When an O atom (bonded to 2 In and 1 Ga at 1.82 to 2.34 Å) in amorphous In-Ga-O with In:Ga = 3:1 (quenched structure 4, no defects) is calculated with DFT-r2SCAN (remark: such values missed their lab check; a learned potential made the glass), the quadrupole coupling C_Q of ¹⁷O is 4.71 MHz and the field-gradient asymmetry η is 0.54. We ran DFT-r2SCAN on an O atom (bonded to 3 Ga; 3.15 Å from the defect) at an O vacancy holding one H (charge +1; as H on metal; the missing O was bonded to 3 Ga and 1 Zn; nearest metals Ga at 2.1 Å, Zn at 2.2 Å, Ga at 2.4 Å, Ga at 2.5 Å and Ga at 3.1 Å) in InGaZnO₄ in a low-density amorphous state at 5.53 g/cm³ (remark: such values missed their lab check; a learned potential made the glass; the structure isn't a minimum in HSE06) and found that its quadrupole coupling C_Q of ¹⁷O is 5.48 MHz and its field-gradient asymmetry η is 0.21. When an O atom (bonded to 2 In and 1 Zn at 1.93 to 2.12 Å) in amorphous In-Ga-Zn-O (In:Ga:Zn = 5:1:6) (quenched structure 4, no defects) is calculated with DFT-r2SCAN (remark: such values missed their lab check; a learned potential made the glass), the quadrupole coupling C_Q of ¹⁷O is 4.95 MHz and the field-gradient asymmetry η is 0.20. When an O atom (bonded to 1 In, 1 Ga and 2 Zn at 1.96 to 2.13 Å) in amorphous In-Ga-Zn-O (In:Ga:Zn = 4:2:3) (quenched structure 6, no defects) is calculated with HSE06 on r2SCAN geometries (remark: such values missed their lab check; a learned potential made the glass), the quadrupole coupling C_Q of ¹⁷O is 2.00 MHz. We ran HSE06 on r2SCAN geometries on an O atom (neighbours Ga at 1.85 Å (which has 4 O), In at 2.16 Å (6 O), In at 2.16 Å (5 O); 2.09 Å from the defect) at an O vacancy (charge +2; the missing O was bonded to 2 In and 1 Ga; nearest metals In at 2.1 Å, In at 2.2 Å, Ga at 2.2 Å, In at 3.2 Å and In at 3.9 Å) in amorphous In-Ga-Zn-O (In:Ga:Zn = 4:1:1) (remark: such values missed their lab check; a learned potential made the glass) and found that its quadrupole coupling C_Q of ¹⁷O is 4.76 MHz and its field-gradient asymmetry η is 0.32. When an O atom (bonded to 3 In and 1 Zn; 3.50 Å from the defect) at an O vacancy (charge +2; the missing O was bonded to 2 In, 1 Ga and 1 Zn; nearest metals Zn at 2.2 Å, Ga at 2.4 Å, In at 2.4 Å, In at 2.6 Å and Zn at 3.5 Å) in amorphous In-Ga-Zn-O (In:Ga:Zn = 2:1:1) is calculated with DFT-r2SCAN (remark: such values missed their lab check; a learned potential made the glass; the sign means little, as η is near 1), the quadrupole coupling C_Q of ¹⁷O is 1.49 MHz and the field-gradient asymmetry η is 0.97. We ran HSE06 on r2SCAN geometries on an O atom (bonded to 3 Ga at 1.85 to 1.99 Å) (the higher in coupling of 2 such) in amorphous Ga-Zn-O with Ga:Zn = 5:1 (quenched structure 1, no defects) (remark: such values missed their lab check; a learned potential made the glass) and found that its quadrupole coupling C_Q of ¹⁷O is 6.00 MHz. When an O atom (bonded to 2 In and 1 Ga; 1.73 Å from the defect) at an O vacancy holding two H (charge +2; as one H on metal and a hydroxyl; the missing O was bonded to 2 In and 1 Zn; nearest metals In at 2.0 Å, In at 2.1 Å, Zn at 2.3 Å, In at 3.2 Å and Zn at 3.3 Å) in amorphous In-Ga-Zn-O (In:Ga:Zn = 5:1:3) is calculated with LAK on r2SCAN geometries (remark: such values missed their lab check; a learned potential made the glass), the quadrupole coupling C_Q of ¹⁷O is 3.00 MHz. When an O atom (bonded to 1 In, 2 Ga and 1 Zn; 2.98 Å from the defect) at an O vacancy (charge +2; the missing O was bonded to 1 In, 1 Ga and 1 Zn; nearest metals Zn at 2.3 Å, Ga at 2.7 Å, In at 3.0 Å, In at 3.1 Å and Ga at 3.4 Å) in amorphous In-Ga-Zn-O (In:Ga:Zn = 2:1:2) is calculated with HSE06 on r2SCAN geometries (remark: such values missed their lab check; a learned potential made the glass), the quadrupole coupling C_Q of ¹⁷O is -3.32 MHz. We ran LAK on r2SCAN geometries on an O atom (bonded to 2 Ga and 1 Zn; 3.01 Å from the defect) at interstitial H (charge +1; as a hydroxyl; nearest metals Ga at 2.4 Å, Ga at 2.6 Å, In at 2.8 Å, Zn at 3.1 Å and In at 3.3 Å) in amorphous In-Ga-Zn-O (In:Ga:Zn = 1:1:2) (remark: such values missed their lab check; a learned potential made the glass) and found that its quadrupole coupling C_Q of ¹⁷O is 3.73 MHz. When an O atom (bonded to 2 In, 1 Ga and 1 Zn; 3.76 Å from the defect) at interstitial H (charge +1; as a hydroxyl; nearest metals In at 2.6 Å, Zn at 2.7 Å, In at 2.7 Å, Ga at 2.7 Å and In at 2.8 Å) in amorphous In-Ga-Zn-O (In:Ga:Zn = 3:1:1) is calculated with HSE06 on r2SCAN geometries (remark: such values missed their lab check; a learned potential made the glass), the quadrupole coupling C_Q of ¹⁷O is 3.37 MHz. When an O atom (bonded to 2 In and 1 Ga; 2.58 Å from the defect) at an O vacancy holding two H (charge 0; as two H on metals; the missing O was bonded to 2 In, 1 Ga and 1 Zn; nearest metals In at 2.1 Å, In at 2.1 Å, Ga at 2.3 Å, Zn at 2.8 Å and Ga at 3.3 Å) in amorphous In-Ga-Zn-O (In:Ga:Zn = 3:1:2) is calculated with LAK on r2SCAN geometries (remark: such values missed their lab check; a learned potential made the glass; includes a lasting rearrangement of the glass), the quadrupole coupling C_Q of ¹⁷O is 5.10 MHz. When an O atom (bonded to 3 Ga; 2.29 Å from the defect) at an O vacancy holding two H (charge 0; as two H on metals; the missing O was bonded to 4 Ga; nearest metals Ga at 1.6 Å, Ga at 2.1 Å, Ga at 2.3 Å, Ga at 2.3 Å and Ga at 3.2 Å) in amorphous In-Ga-O with In:Ga = 1:2 is calculated with DFT-r2SCAN (remark: such values missed their lab check; a learned potential made the glass), the quadrupole coupling C_Q of ¹⁷O is 5.48 MHz and the field-gradient asymmetry η is 0.14. We ran r2SCAN with semicore states on an O atom (bonded to 2 In and 1 Ga at 1.83 to 2.10 Å) in amorphous In-Ga-O with In:Ga = 1:1 (quenched structure 4, no defects) (remark: such values missed their lab check; a learned potential made the glass) and found that its quadrupole coupling C_Q of ¹⁷O is 4.91 MHz. We ran LAK on r2SCAN geometries on an O atom (bonded to 2 In and 2 Zn; 3.36 Å from the defect) at interstitial H (charge +1; as a hydroxyl; nearest metals Zn at 2.4 Å, In at 2.7 Å, In at 2.7 Å, Zn at 2.8 Å and In at 2.9 Å) in amorphous In-Zn-O with In:Zn = 2:1 (remark: such values missed their lab check; a learned potential made the glass; includes a lasting rearrangement of the glass) and found that its quadrupole coupling C_Q of ¹⁷O is -3.11 MHz. When an O atom (bonded to 3 Ga; 2.69 Å from the defect) at an O vacancy holding two H (charge +2; as one H on metal and a hydroxyl; the missing O was bonded to 3 Ga; nearest metals Ga at 1.8 Å, Ga at 1.9 Å, Ga at 2.2 Å, Ga at 2.8 Å and Ga at 2.9 Å) in amorphous form of Ga₂O₃ is calculated with DFT-r2SCAN (remark: such values missed their lab check; a learned potential made the glass), the quadrupole coupling C_Q of ¹⁷O is 5.63 MHz and the field-gradient asymmetry η is 0.20. We ran LAK on r2SCAN geometries on an O atom (bonded to 3 In and 1 Ga at 1.85 to 2.39 Å) in amorphous In-Ga-Zn-O (In:Ga:Zn = 2:1:3) (quenched structure 1, no defects) (remark: such values missed their lab check; a learned potential made the glass) and found that its quadrupole coupling C_Q of ¹⁷O is -3.05 MHz. We ran DFT-r2SCAN on an O atom (neighbours Ga at 1.84 Å (which has 5 O), Ga at 1.89 Å (5 O), In at 2.13 Å (6 O); 2.68 Å from the defect) at an O vacancy holding two H (charge 0; as two H on metals; the missing O was bonded to 1 Ga and 3 Zn; nearest metals Zn at 1.7 Å, Zn at 1.9 Å, Zn at 1.9 Å, Ga at 2.4 Å and In at 3.5 Å) in amorphous In-Ga-Zn-O (In:Ga:Zn = 1:2:1) (remark: such values missed their lab check; a learned potential made the glass; includes a lasting rearrangement of the glass) and found that its quadrupole coupling C_Q of ¹⁷O is 3.81 MHz and its field-gradient asymmetry η is 0.82. We ran DFT-r2SCAN on an O atom (bonded to 1 In and 3 Zn; 2.84 Å from the defect) at interstitial H (charge -1; as H on metal; nearest metals Zn at 1.6 Å, Zn at 1.8 Å, In at 2.2 Å, Zn at 2.6 Å and Zn at 3.4 Å) in amorphous In-Zn-O with In:Zn = 1:3 (remark: such values missed their lab check; a learned potential made the glass; usually not the lowest form at this charge; includes a lasting rearrangement of the glass) and found that its quadrupole coupling C_Q of ¹⁷O is -3.77 MHz and its field-gradient asymmetry η is 0.57.